Q: What does transition-state theory on PBEsol with r2SCAN+rVV10's prefactor give for a N adatom on Cu(111) (remark: the same calculation in r2SCAN+rVV10 missed its lab check on barriers)?
A: The rate constant k_hop(25 °C) per path, easiest direction is 1.9e+08 s⁻¹, the rate constant k_hop(100 °C) per path, easiest direction is 1.7e+09 s⁻¹, the rate constant k_hop(250 °C) per path, easiest direction is 2.1e+10 s⁻¹ and the rate constant k_hop(400 °C) per path, easiest direction is 8.7e+10 s⁻¹.

Task: estimate the transition-state theory on PBEsol with r2SCAN+rVV10's prefactor result for a Ni adatom on Ru(0001) (remark: the same calculation in r2SCAN+rVV10 missed its lab check on barriers).
Answer: rate constant k_hop(25 °C) per path, easiest direction 9.5e+07 s⁻¹, rate constant k_hop(100 °C) per path, easiest direction 7.9e+08 s⁻¹, rate constant k_hop(250 °C) per path, easiest direction 8.9e+09 s⁻¹ and rate constant k_hop(400 °C) per path, easiest direction 3.4e+10 s⁻¹

Task: estimate the transition-state theory on PBEsol with r2SCAN+rVV10's prefactor result for a single Mo adatom on Mo(110) with a 3:1 Mo:Au mixed surface layer (remark: not checked against measurements; the adatom is metastable, as it's lower once it enters or rearranges the surface; the added element's arrangement is assumed).
Answer: rate constant k_hop(25 °C) per path, easiest direction 2.7e-12 s⁻¹, rate constant k_hop(100 °C) per path, easiest direction 1.8e-07 s⁻¹, rate constant k_hop(250 °C) per path, easiest direction 0.057 s⁻¹ and rate constant k_hop(400 °C) per path, easiest direction 63 s⁻¹